Ni3Cu3Al2 [No. 115], -1.5% biaxial strain in the (110) plane, other dimensions held by EAM (force field) -> E_strained − E_unstrained 2.642 meV per atom, mean in-plane stress σ_∥ (positive = tensile) -2.260 GPa
Fe4Co [Fmmm], -2% uniaxial strain along [010] by PBE -> net magnetization 2.3 μB per atom
Sn2GeSi [P3m1], +3% uniaxial strain along [0001], other dimensions held by LAK -> electronic DOS in a window of about ±0.2 eV centered on the Fermi energy 0.207 states/eV per atom
cuprite Cu2O, +1.6% biaxial strain in the (001) plane by RPBE -> minimum optical phonon frequency ω_min at the Γ point (imaginary modes negative) 81.92 1/cm
CsRbPb2Cl6 [No. 123] by MACE-MPA-0+D3(BJ) (machine-learned potential) -> c44 5.19 GPa
HfTiB4 [No. 191], +3.6% uniaxial strain along [0001] by MACE-MPA-0 (machine-learned potential) -> E_strained − E_unstrained 16.31 meV per atom, uniaxial tensile stress (negative in compression) 14.95 GPa
HfTe2, freestanding sheet by HSEsol -> conduction band minimum below the vacuum level 4.8 eV
HfTaTi2Si4 [No. 25], at 9 GPa by RPBE -> electronic DOS in a window of about ±0.2 eV centered on the Fermi energy 0.547 states/eV per atom
post-perovskite CaRhO3 by LDA -> net magnetization 0.1 μB per atom
CdMnS2 [No. 8], -2.4% uniaxial strain along [010] by LDA -> max. atomic spin moment m_s 4.457 μB
In2SeS [R3m], +1.5% biaxial strain in the (0001) plane by optB88-vdW -> E_strained − E_unstrained 2.950 meV per atom, mean in-plane stress σ_∥ (positive = tensile) 1.033 GPa
BiTiO3 [No. 160] by TPSS (remark: doubtful: it includes the strain energy of another functional's geometry) -> ΔE_f -2.1 eV/atom
B2 CaCd [Pm-3m] by MACE-MPA-0 (machine-learned potential) -> volume per atom 29 Å³/atom
Fe2MoO4 [Imma] by PBE+U -> volume per atom 12 Å³/atom
Au2Ag7Sn3 [No. 38], +1.2% shear strain between [010] and [100] by PBEsol (remark: doubtful) -> electronic DOS in a window of about ±0.4 eV centered on the Fermi energy 0.283 states/eV per atom
NaCl-type SrS by HSE06@PBE -> computed energy band gap 3.6 eV; vs experimental value: band gap = 4.1 eV (298 K)
anhydrite (CaSO4), -1.6% biaxial strain in the (001) plane by PET-OMat-S (machine-learned potential) -> E_strained − E_unstrained 3.218 meV per atom, mean in-plane stress σ_∥ (positive = tensile) -2.569 GPa
Sr2TiSnO6 [P4/mmm] by PBE -> Hill shear modulus 95.74 GPa, polycrystalline Young's modulus (Hill) 238.2 GPa, c11 288.5 GPa, c12 86.50 GPa, c13 87.38 GPa
Pb4TeSe3 [No. 221], -3.6% uniaxial strain along [111] by GFN1-xTB (tight binding) (remark: without LO-TO splitting) -> highest phonon wavenumber at q = 0 (without LO–TO splitting) 115 1/cm
HfTiS2Se2, freestanding sheet, +2.4% uniaxial strain along a shortest lattice vector, other dimensions held by r2SCAN -> ionization energy 5.9 eV
Ba2PbGeO6 [P4/mmm] by r2SCAN -> ΔE_f -2.1 eV/atom
Ge5Si3 [No. 8] by B3LYP -> computed smallest direct gap 1.214 eV
ZrCu2Al [No. 225], on the lattice of ZrCu2Cd by LDA -> electronic DOS in a window of about ±0.2 eV centered on the Fermi energy 0.348 states/eV per atom, ⟨v_F⟩ 6.691 10⁵ m/s
Hf3ZrN2 [No. 38], +2.4% uniaxial strain along [001], other dimensions held by PET-MAD-S 1.6 (machine-learned potential) -> E_strained − E_unstrained 8.695 meV per atom, uniaxial tensile stress (negative in compression) 7.127 GPa
W3MoS4Se4 [No. 8] by LAK -> computed smallest direct gap 1.540 eV
Mn3CuF8 [No. 10] by PBEsol -> net magnetization 0.3 μB per atom
infinite-layer CaCuO2, -4.5% biaxial strain in the (100) plane by PBEsol -> volume per atom 11 Å³/atom
FeMnNi [No. 107] by PBEsol (remark: not the ground state; doubtful: it includes the strain energy of another functional's geometry) -> ΔE_f 0.1 eV/atom
YInAlN3 [No. 156], -3% biaxial strain in the (0001) plane, other dimensions held by WC -> m_e* 0.43 m₀
MoSe2, freestanding sheet, +2% biaxial strain in its plane by HSE06@PBE -> conduction band minimum below the vacuum level 3.9 eV
Zn7S5Se2 [No. 119], +2.25% shear strain between [001] and [100] by PBEsol+D3 -> m_e* 0.15 m₀
Pt2GeSi [No. 26], +1.2% uniaxial strain along [001] by PET-MAD-S 1.6 (machine-learned potential) -> volume per atom 16 Å³/atom